DFT results

Calculations on C hopping along O-Si⁴⁺-O at a Si(110)/SiO2 interface, model A (around 8: Si-O-Si 129° and 153°) at +4.0% strain with hybrid DFT (HSE06) yield a ΔE of the hop of -1.69 eV and a migration barrier of 2.29 eV.